r²SCAN+rVV10 gives tetragonal (P42/nmc) Hf0.5Zr0.5O2 with Er on 6.25% of the cation sites and compensating vacancies on 1.56% of the O sites (stress-free, one quasi-random Hf15Zr15Er2O63 cell) a cell volume divided by the number of cation sites of 33.36 Å3. ωB97M-V//ωB97X-D3(BJ) gives formation of the NH2⁻ fragment ion from gas-phase SiH2(NH2)⁻ by neutral loss of SiH2 (remark: not checked against measurements) an energy change on dissociation at 0 K of 3.71 eV.